Calculated properties

Q: What does GGA-PBEsol give for Mg-site Cd (site 2 of 3) in Sn3GaMg4Ba2 (C222) (substituted fraction x = 1/12)?
A: The substitutional energy is 0.19 eV.

Q: What does GGA-PBEsol give for Cd substituting for Al in Y3CuAl3Si2 (P31m) (1 in 9)?
A: The substitutional energy is 0.42 eV.

Task: estimate the r²SCAN result for Fe substituting for Rh (next to 12 Ir) in Ir7Rh3 (P-1) (1 in 9).
Answer: substitutional energy -0.19 eV

Q: What does r²SCAN give for Ge-site Bi in SrBaGeSe4 (P21/m) (substituted fraction x = 1/4)?
A: The substitutional energy is 1.77 eV.

Q: What does HSE give for Ni substituting for Co in ScCoIn5 (P4/mmm) (1 in 4)?
A: The substitutional energy is -1.02 eV.

Task: estimate the vdW-DF-cx result for Zn-site In (next to 8 Ca) in Zn5AuCa6 (C2/m) (substituted fraction x = 1/15) (remark: doubtful: it includes the strain energy of another functional's geometry).
Answer: substitutional energy -0.81 eV

Q: What does GGA-PBEsol give for Al-site Co in CsCl-type AlIr (substituted fraction x = 1/16)?
A: The substitutional energy is 2.15 eV.

Task: estimate the MS-PBEl result for Li substituting for Cu (9-fold site) in Zr3Cu4Ge2 (P31m) (1 in 12) (remark: doubtful: the cell isn't fully relaxed).
Answer: substitutional energy 0.77 eV

Q: What does r2SCAN+rVV10 give for Ge-site Al (site 9 of 12) in ordered Sn0.0625Ge0.75Si0.1875 (Pm) (substituted fraction x = 1/24) (remark: doubtful: it includes the strain energy of another functional's geometry)?
A: The substitutional energy is 0.38 eV.

Q: What does MS1 give for V substituting for Zr in SrLa2ZrO6 (R3) (1 in 4) (remark: doubtful: it includes the strain energy of another functional's geometry)?
A: The substitutional energy is 3.58 eV.

Q: What does MACE-MPA-0 (machine-learned potential) give for Bi substituting for Te in Hf3S5Te (P3m1) (1 in 4) (remark: doubtful: it includes the strain energy of another functional's geometry)?
A: The substitutional energy is 1.07 eV.

Task: estimate the r²SCAN result for In substituting for Ga (site 5 of 5) in Ga5Al2Sb7 (Cm) (1 in 15) (remark: doubtful: it includes the strain energy of another functional's geometry).
Answer: substitutional energy 0.06 eV

Q: What does PET-OMat-S (machine-learned potential) give for Co substituting for Rh in Mn3RhN (P-4m2) (1 in 8) (remark: doubtful)?
A: The substitutional energy is 0.63 eV.

Task: estimate the r2SCAN+rVV10 result for Cr-site Cu in InPt6Cr (P4/mmm) (substituted fraction x = 1/4) (remark: doubtful: it includes the strain energy of another functional's geometry).
Answer: substitutional energy 0.89 eV

Task: estimate the PET-OMat-S (machine-learned potential) result for Mn-site vanadium in L12 Ni3Mn (Pm-3m) (substituted fraction x = 1/8).
Answer: substitutional energy -0.47 eV

Task: estimate the LDA result for Ti substituting for Ge (site 1 of 2) in GeS2 (Fdd2) (1 in 12) (remark: doubtful: it includes the strain energy of another functional's geometry).
Answer: substitutional energy -2.23 eV